First-principles data

formula; space group; expt.; method; net magnetic moment μ [Bohr magnetons per atom]
orthorhombic AlHf3O; No. 63; -; r2SCAN; 0.00
orthorhombic GaO (gallium monoxide); No. 44; -; HSE06; 0.00
tetragonal Nb4O5; No. 137; -; r2SCAN+rVV10; 0.00
tetragonal AgCu2SbSe4; No. 121; -; HSE06; 0.00
triclinic N3SrW; No. 1; -; HSE06; 0.00
Y3In; Pm-3m; -; r2SCAN; 0.44
ZnInAlO4; Imma; -; r2SCAN; 0.00
orthorhombic Ag2BaSiTe4; No. 23; -; r2SCAN+rVV10; 0.00
Fe2GaAl; Pmmm; -; r2SCAN; 0.00
orthorhombic lanthanum titanium trioxide; -; LaTiO3 (phase not stated): saturation moment per atom 0.0014 μB (4.2 K, weak ferromagnet); r2SCAN+rVV10; 0.00
orthorhombic AgGa16Zr31; No. 42; -; r2SCAN; 0.00
NiZnSb2; P-3m1; -; r2SCAN; 0.00
rhombohedral NaInO2 (sodium indate); No. 166; -; r2SCAN; 0.00
La3AlO6; Cmc21; -; r2SCAN; 0.00
orthorhombic AsLa3S6; No. 36; -; r2SCAN; 0.00
tetragonal Cu2GeS4Sr; No. 121; -; HSE06+D3; 0.00